[DFT (PBEsol)] CdHgZn2Se4 [P3m1], under biaxial strain of +2% in the (0001) plane: lattice constant a = 4.218 Å, lattice constant c = 13.53 Å, density = 6.051 g/cm³, mean distance to the nearest neighbour = 2.527 Å, shortest distance from Cd to its first shell of neighbours = 2.616 Å, longest distance from Cd to its first shell of neighbours = 2.629 Å
[DFT (PBE)] Al4P2AsSb [Pmm2], +1% uniaxial strain along [100]: lattice constant a = 4.095 Å, lattice constant b = 8.121 Å, lattice constant c = 5.707 Å, density = 3.207 g/cm³, mean distance to the nearest neighbour = 2.457 Å, shortest distance from Al to its first shell of neighbours = 2.425 Å
[DFT (PBE)] Sr3Hf3Al16 [C2/m], under biaxial strain of -2% in the (001) plane: lattice constant a = 27.30 Å, lattice constant b = 4.402 Å, lattice constant c = 7.506 Å, density = 4.548 g/cm³, mean distance to the nearest neighbour = 2.701 Å, shortest distance from Al to its first shell of neighbours = 2.508 Å
[DFT (PBE)] LiBSe2 [R3m]: lattice constant a = 3.606 Å, lattice constant c = 19.77 Å, density = 3.933 g/cm³, mean distance to the nearest neighbour = 2.114 Å
[DFT (PBE)] NaYF4 [R-3m], +0.5% uniaxial strain parallel to [0001]: lattice constant a = 3.939 Å, lattice constant c = 19.24 Å, density = 3.620 g/cm³, mean distance to the nearest neighbour = 2.272 Å, shortest distance from Y to its first shell of neighbours = 2.154 Å, longest distance from Y to its first shell of neighbours = 2.333 Å; vs experiment: unstrained NaYF4 (β, fluorite structure, Fm-3m): density 3.87 g/cm³ (298 K)
[DFT (PBEsol)] ordered Zr0.5Ti0.5N [R-3m]: lattice constant a = 3.108 Å, lattice constant c = 15.16 Å, density = 6.562 g/cm³, mean distance to the nearest neighbour = 2.171 Å, shortest distance from Zr to its first shell of neighbours = 2.246 Å, longest distance from Zr to its first shell of neighbours = 2.246 Å
[PBE+D3(BJ)] AlB5N6 [P-6m2]: lattice constant a = 2.644 Å, lattice constant c = 19.51 Å, density = 2.320 g/cm³, mean distance to the nearest neighbour = 1.526 Å
[rev-vdW-DF2] BeSiN2 [P-6m2]: lattice constant a = 2.924 Å, lattice constant c = 5.174 Å, density = 2.823 g/cm³, mean distance to the nearest neighbour = 1.688 Å; vs experiment: BeSiN2 (wurtzite, P63mc): density 3.24 g/cm³ (X-ray density)